monoclinic (P21/c) HfO2 with Mg on 3.12% of the cation sites and W on 3.12% of the cation sites, stress-free, one quasi-random Hf30MgWO64 cell
functional: r²SCAN
remark: not checked against measurements
mean high-frequency relative permittivity: 4.59

WSSe bilayer (SeWS/SWSe from the bottom) at the half-way registry between AbA BcB and AbA CaC, compressive normal stress of 4 GPa across the layers, letters run bottom to top, capital letters denote anions
functional: r²SCAN+rVV10
remark: not checked against measurements
enthalpy relative to AbA BcB stacking: 37.09 meV per unit cell
spacing of the atomic planes bounding the van der Waals gap: 2.854 Å